Calculated properties

Q: What does PBEsol ΔSCF on HSE06 geometries give for a Ge atom (bonded to 2 Si at 2.42 to 2.47 Å and 1 Ge at 2.45 Å; 2.1 Å from the defect's centre; 6.4 Å into the Si0.5Ge0.5 from the interface) at a Ge vacancy (charge -1; spin moment 1 μB; 7.8 Å into the Si0.5Ge0.5 from the interface) in a stack of commensurately grown Si0.5Ge0.5 on the (001) surface of silicon (remark: atoms' shifts narrowly missed their lab check; one small model of the interface)?
A: The initial-state contribution to the Ge 2p core-level shift relative to the same atom without the defect is -0.54 eV and the ΔEB^final(Ge 2p), screening term only, vs. the same atom without the defect is -0.19 eV.

Task: estimate the PBEsol ΔSCF on HSE06 geometries result for a Ge atom (bonded to 3 Si at 2.38 to 2.48 Å; 2.2 Å from the defect's centre; 3.2 Å into the Si0.75Ge0.25 from the Si0.75Ge0.25/SiO2 interface at the channel's upper face) at a Si vacancy (charge -1; spin moment 1 μB; 1.7 Å into the Si0.75Ge0.25 from the Si0.75Ge0.25/SiO2 interface at the channel's upper face) in a stack of HfO2/SiO2 on Si0.75Ge0.25(001) strained to Si (remark: atoms' shifts narrowly missed their lab check; one small model of the interface; the alloy is an ordered stand-in; atoms move off their sites).
Answer: initial-state contribution to the Ge 2p core-level shift relative to the same atom without the defect -0.65 eV and ΔEB^final(Ge 2p), screening term only, vs. the same atom without the defect -0.21 eV